First-principles data

According to RPBE on rescaled r²SCAN geometries, a free-standing 1.12 nm thick (112) film of TaAs [I41md] (10 atomic layers, unlike faces with the top one Ta-terminated) (remark: not checked against measurements) has an excess energy over the bulk crystal (0 K) of 0.325 eV/atom and an excess energy per nominal surface area (0 K) of 1.65 J/m².
According to r2SCAN, an O atom (bonded to 1 In, 1 Ga and 2 Zn; 2.71 Å from the defect) at an O vacancy holding one H (charge +1; as H on metal; the missing O was bonded to 1 In and 2 Ga; nearest metals Ga at 1.7 Å, In at 2.2 Å, Ga at 2.5 Å, Zn at 3.0 Å and Ga at 3.5 Å) in low-density amorphous InGaZnO4 (5.53 g/cm³) (remark: not checked against measurements; a learned potential made the glass; without the cell's charged background, about 0.2 eV higher per unit of positive charge; with the core hole its sign may differ) has an initial-state O 1s binding-energy shift (relative to its element's mean in the defect-free film) of 0.50 eV and an initial-state O 1s binding-energy shift (relative to the same atom without the defect) of 0.23 eV.